Computed values

## titanium diboride (space group #191), Reᵢ migration
optB86b-vdW on r²SCAN geometries results
remark: not checked against measurements; may not be converged with the cell's size
solution energy at the highest saddle (against bulk Re): 13.34 eV

## hafnium diboride (space group #191), Ptᵢ migration
RPBE on r²SCAN geometries results
remark: not checked against measurements; may not be converged with the cell's size
solution energy at the highest saddle (against bulk Pt): 12.32 eV

## ZrB2 (space group P6/mmm), Be migration by the interstitial mechanism
optB86b-vdW on r²SCAN geometries results
remark: not checked against measurements; may not be converged with the cell's size
solution energy at the highest saddle (against bulk Be): 7.02 eV

## tantalum nitride (space group #189), Cdᵢ migration
DFT-r2SCAN results
remark: not checked against measurements; may not be converged with the cell's size
solution energy at the highest saddle (against bulk Cd): 14.39 eV

## hafnium (space group #194), Liᵢ migration
RPBE on r²SCAN geometries results
remark: not checked against measurements
solution energy at the highest saddle (against bulk Li): 2.99 eV